According to DFT-PBE, the C54 TiSi2(001) surface (thickness t = 4.3 Å) has a N(E) within ~0.2 eV of EF of 0.790 states/eV per atom.